First-principles data

Crystal	Space group	Functional	Remark	Energy of mixing ΔE$_{mix}$ (reference states: InP and GaP, both in space group F-43m) [meV per atom]
luzonite-type In$_{0.25}$Ga$_{0.75}$P	P-43m, cubic	DFT (LDA)	doubtful: it includes the strain energy of another functional's geometry	21.87